Calculated properties

hexagonal Al3 In2 Rh1 Y3(10-10) slab (space group P-62m, No. 189), 18.5-Å-thick slab; MGGAC (remark: doubtful); density of states within about 0.2 eV of the Fermi energy 0.549 states/eV per atom
Mg5Pt2 (space group C2/c), (001) surface, 7.5 Å film; DFT (PBEsol); density of states within about 0.2 eV of the Fermi energy 0.437 states/eV per atom
tetragonal Co1 Hf1 Si2 Zr1(100) slab (space group I-4m2, No. 119), 3.8-Å-thick slab; DFT (PBEsol); density of states within about 0.2 eV of the Fermi energy 1.024 states/eV per atom; maximum local spin moment 0.000 μ_B
hexagonal Pt2 Si3(10-10) slab (space group P63/mmc, No. 194), 10.1-Å-thick slab; DFT (PBEsol); density of states within about 0.2 eV of the Fermi energy 0.436 states/eV per atom